Q: What does HSE06 hybrid DFT give for TlLuO2 [R-3m]?
A: The net spin moment is 0.0 μ_B/atom.

Q: What does r2SCAN+D3 give for EuCl2·2H2O [C2/c] (remark: the magnetic order is undecided)?
A: The net spin moment is 0.8 μ_B/atom.

Q: What does r2SCAN meta-GGA give for ScNaTeSe [#156]?
A: The net spin moment is 0.0 μ_B/atom.

Q: What does r2SCAN meta-GGA give for SnPtRhYSi [#129]?
A: The net spin moment is 0.0 μ_B/atom.

Q: What does r2SCAN+rVV10 give for CsOH [#36]?
A: The net spin moment is 0.0 μ_B/atom.

Q: What does r2SCAN+U+rVV10 give for TiCl [#12]?
A: The net spin moment is 0.0 μ_B/atom.

Task: estimate the r2SCAN+rVV10 result for Y2BaS4 [#12].
Answer: net spin moment 0.0 μ_B/atom

Q: What does r2SCAN meta-GGA give for FeNa4OF4 [#139]?
A: The net spin moment is 0.0 μ_B/atom.

Q: What does HSE06 hybrid DFT give for PdO2H [#4]?
A: The net spin moment is 0.0 μ_B/atom.

Task: estimate the r2SCAN meta-GGA result for Mn2RbP2 [#139].
Answer: net spin moment 0.0 μ_B/atom

Task: estimate the PBE0 result for RbF3 [R-3m].
Answer: net spin moment 0.0 μ_B/atom

Task: estimate the r2SCAN meta-GGA result for MoB2 [#187].
Answer: net spin moment 0.0 μ_B/atom

Q: What does r2SCAN meta-GGA give for Os3Cr2Li3O12 [#146]?
A: The net spin moment is 0.1 μ_B/atom.

Q: What does r2SCAN+rVV10 give for PtBaH6 [#166]?
A: The net spin moment is 0.0 μ_B/atom.

Q: What does r2SCAN meta-GGA give for LiMoF5 [P4/n]?
A: The net spin moment is 0.0 μ_B/atom.

Task: estimate the r2SCAN+U result for CrWMo2O6 [R3].
Answer: net spin moment 0.0 μ_B/atom

Q: What does HSE06 hybrid DFT give for KLi2LaF6 [Fm-3m]?
A: The net spin moment is 0.0 μ_B/atom.

Q: What does r2SCAN+rVV10 give for AgTlTe [#166]?
A: The net spin moment is 0.0 μ_B/atom.

Q: What does r2SCAN+rVV10 give for AlRbSb2 [#138]?
A: The net spin moment is 0.0 μ_B/atom.

Q: What does r2SCAN+U give for Mn2MgSeF4 [#115]?
A: The net spin moment is 0.0 μ_B/atom.

Task: estimate the vdW-DF3-opt2 result for vacancy-ordered double perovskite SnRb2Br6 [#225].
Answer: net spin moment 0.0 μ_B/atom

Task: estimate the r2SCAN meta-GGA result for FeCoSeS3 [#6].
Answer: net spin moment 0.2 μ_B/atom

Task: estimate the r2SCAN+rVV10 result for BiOBr [#62].
Answer: net spin moment 0.0 μ_B/atom

Q: What does r2SCAN+rVV10 give for V3O2F4 [#31]?
A: The net spin moment is 0.8 μ_B/atom.